crystal & system & method & remark & result \\
\hline
(0001) surface of β-Si$_3$N$_4$ with NH$_2$ and NH coverages of 6.0 and 6.0 nm⁻² & C atom (in a molecule with no bond to the surface; bonded to O and Co; one of 6 alike) of intact adsorbed dicobalt hexacarbonyl tert-butylacetylene, coverage = 0.67/nm2 & r²SCAN on r²SCAN+rVV10 geometries & - & Bader charge of C (ground state) 1.00 e; range of the initial-state C 1s shifts over the like atoms (highest less lowest) 0.31 eV \\
Cu$_2$O(111) (clean surface) & C atom (bonded to O and 2 C) of intact adsorbed hexafluoroacetylacetone (enol), coverage = 0.81/nm2 & r²SCAN on r²SCAN+rVV10 geometries & another termination may be more stable; the surface is metastable, as it has a lower form; includes a rearrangement of the slab; at best metastable, as a reacted form is lower & Bader charge of C (ground state) 0.92 e \\